With ωB97M-V//r2SCAN+rVV10, we obtain for the reaction Mg(PEt3)* + 2 F* → Mg vacancy + MgF2(PEt3)(g) at a top Mg atom (originally bonded to 5 F) on MgF2(110) slab (simulation cell with a 1.58 nm² cross-section parallel to the surface) (remark: not checked against measurements) an E_des(etch product) of 6.46 eV.

Calculations on the reaction Hf(NMe2)4* → Hf vacancy + Hf(NMe2)4(g) at a top Hf atom (originally bonded to 6 F) on amorphous-state HfF4 (simulation cell with a 1.39 nm² cross-section parallel to the surface) with rev-vdW-DF2//r2SCAN+rVV10 (remark: not checked against measurements; a state may be metastable; one site of one small amorphous model) yield an E_des(etch product) of 2.06 eV.

With ωB97M-V//r2SCAN+rVV10, we obtain for the reaction Y(CF3COO)3* + 3 H* (on O) → Y vacancy holding 3 H + Y(CF3COO)3(g) at a top Y atom (originally bonded to 5 O) on bare bixbyite Y2O3(111) (1.94 nm² cell) (remark: not checked against measurements; a state may be metastable) an E_des(etch product) of 6.79 eV.

With RPBE//r2SCAN+rVV10, we obtain for the reaction Ga(Me2amd)2* + F* → Ga vacancy + GaF(Me2amd)2(g) (Me2amd = N,N'-dimethylacetamidinate) at a top Ga atom (originally bonded to 6 F) on GaF3(01-12) at its sixfold site (2.01 nm² cell) (remark: not checked against measurements; a state may be metastable) an E_des(etch product) of 0.49 eV.

Calculations on the reaction Zr(CF3COO)* + 3 F* → ZrF3(CF3COO)(g) at the added Zr atom (originally bonded to 6 F) on β-ZrF4(100) with one extra ZrF4 unit (simulation cell with a 1.54 nm² cross-section parallel to the surface) with r2SCAN+rVV10 (remark: not checked against measurements) yield an E_des(etch product) of 2.73 eV.

With ωB97M-V//r2SCAN+rVV10, we obtain for the reaction Sn(NH2)2* + 2 F* → Sn vacancy + SnF2(NH2)2(g) at a top Sn atom (originally bonded to 5 O and 1 F) on fluorinated rutile SnO2 (110) facet with 9.3 × 10¹⁴ F atoms/cm² (simulation cell with a 1.29 nm² cross-section parallel to the surface) (remark: not checked against measurements; a state may be metastable; sensitive to the slab's thickness) an E_des(etch product) of 4.25 eV.